compound; symmetry; functional; result; lab value
tetragonal vanadia; P42/mbc, #135; r2SCAN+rVV10; "density 3.13 g/cm³; energy above competing phases 36 meV/atom; cohesive energy 5.92 eV/atom"; "V2O5 (Pmmn): cohesive energy 5.6292 eV per atom (0 K); V2O5 (α, Pmmn): density 3.4 g/cm³"
cubic MgMo2O4; Fd-3m, #227; r2SCAN+U; "density 5.49 g/cm³; energy above competing phases -4 meV/atom"; -
triclinic PdPo7O16; P-1, #2; r²SCAN; "density 8.63 g/cm³; energy above competing phases 43 meV/atom; cohesive energy 3.66 eV/atom"; -
Ca4InPb3; Im-3m; r²SCAN; "density 6.27 g/cm³; energy above competing phases 39 meV/atom; cohesive energy 3.02 eV/atom; states at Fermi level 0.54 per eV per atom"; -
monoclinic Pt2MoO4; P2/c, #13; r²SCAN; "density 10.55 g/cm³; energy above competing phases 27 meV/atom; cohesive energy 5.35 eV/atom; states at Fermi level 0.15 per eV per atom"; -
tetragonal Zr2NbTe7; I4/mmm, #139; r2SCAN+rVV10; "density 7.55 g/cm³; energy above competing phases 21 meV/atom; cohesive energy 4.42 eV/atom; states at Fermi level 0.02 per eV per atom"; -
rhombohedral NaCaAt3; R3c, #161; r²SCAN; "density 5.37 g/cm³; energy above competing phases 38 meV/atom"; -
trigonal TlSc2PS2; P-3m1, #164; r²SCAN; "density 4.95 g/cm³; energy above competing phases 7 meV/atom; cohesive energy 4.86 eV/atom"; -
Mn6Sb2S9; P-31m; r2SCAN+rVV10; "density 4.35 g/cm³; energy above competing phases 59 meV/atom; cohesive energy 3.99 eV/atom"; -
VMn2Co3Ge3; Ima2; r²SCAN; "density 7.89 g/cm³; energy above competing phases 25 meV/atom; cohesive energy 4.37 eV/atom; states at Fermi level 0.32 per eV per atom"; -
hexagonal K3SrSi8; P6/mmm, #191; r²SCAN; "density 2.46 g/cm³; energy above competing phases 136 meV/atom; cohesive energy 3.52 eV/atom; states at Fermi level 0.43 per eV per atom"; -
orthorhombic In3AsS2; Immm, #71; r²SCAN; "density 5.96 g/cm³; energy above competing phases 109 meV/atom; cohesive energy 3.14 eV/atom; states at Fermi level 0.25 per eV per atom"; -
cubic Sc3TiN4; Pm-3m, #221; r²SCAN; "density 4.58 g/cm³; energy above competing phases 22 meV/atom; cohesive energy 6.59 eV/atom; states at Fermi level 0.16 per eV per atom"; -
FeOF; Pmn21; r²SCAN; "density 4.61 g/cm³; energy above competing phases -4 meV/atom; cohesive energy 4.90 eV/atom"; FeOF (rutile, P42/mnm): density 4.55 g/cm³ (single crystal, X-ray density, X-ray cell)
cubic Y8P6N; Fm-3m, #225; r²SCAN; "density 4.35 g/cm³; energy above competing phases 72 meV/atom; cohesive energy 5.56 eV/atom; states at Fermi level 0.46 per eV per atom"; -
YPd3S4; Pm-3n; r²SCAN; "density 6.00 g/cm³; energy above competing phases 4 meV/atom; cohesive energy 4.58 eV/atom; states at Fermi level 0.42 per eV per atom"; -
tetragonal HfGeTe; P4/nmm, #129; r²SCAN; "density 8.83 g/cm³; energy above competing phases -23 meV/atom; cohesive energy 4.93 eV/atom; states at Fermi level 0.20 per eV per atom"; density 9.88 g/cm³ (tetragonal, X-ray density)
hexagonal NaHf6O2(CN2)3F15; P-6m2, #187; r²SCAN; "density 4.78 g/cm³; energy above competing phases 69 meV/atom; cohesive energy 6.18 eV/atom"; -
orthorhombic HfPt3Cu2Be12; Imm2, #44; PBEsol; "density 9.34 g/cm³; energy above competing phases 26 meV/atom; states at Fermi level 0.05 per eV per atom"; -
trigonal La2AlI3; P-3m1, #164; PBEsol; "density 5.24 g/cm³; energy above competing phases 44 meV/atom; states at Fermi level 0.69 per eV per atom"; -
monoclinic SrSb3; C2/m, #12; r²SCAN; "density 5.70 g/cm³; energy above competing phases 0 meV/atom; states at Fermi level 0.14 per eV per atom"; -
cubic AuIn5S8; F-43m, #216; r²SCAN; "density 5.33 g/cm³; energy above competing phases 22 meV/atom; cohesive energy 3.47 eV/atom"; -
orthorhombic LuHf3Be4Ge4; Fmm2, #42; r²SCAN; "density 9.51 g/cm³; energy above competing phases 3 meV/atom; cohesive energy 5.12 eV/atom; states at Fermi level 0.22 per eV per atom"; -
rhombohedral Ba6IrPt; R3, #146; r²SCAN; "density 4.89 g/cm³; energy above competing phases -8 meV/atom; cohesive energy 3.54 eV/atom; states at Fermi level 0.79 per eV per atom"; -